DFT results

## amorphous InGaZnO4 of low density (5.24 g/cm³), Zn atom (bonded to 5 O; 2.54 Å from the defect) at an O vacancy (charge +2; the missing O was bonded to 2 In and 2 Zn; nearest metals In at 2.4 Å, Zn at 2.4 Å, Zn at 2.5 Å, In at 2.7 Å and Ga at 3.4 Å)
HSE06 on r²SCAN geometries results
remark: such values missed their lab check; a learned potential made the glass
zinc-67 quadrupolar coupling C_Q: 20.5 MHz